Calculated properties

Q: What does WC give for monoclinic Zr2Ti3N5 (C2/m, No. 12)?
A: The near-Fermi-level density of states (DOS, window half-width ≈ 0.2 eV) is 0.418 states/eV per atom.

Task: estimate the revTPSS result for trigonal InBNAs (P3m1, No. 156) (with the lattice vectors of InBNP).
Answer: near-Fermi-level density of states (DOS, window half-width ≈ 0.2 eV) 0.394 states/eV per atom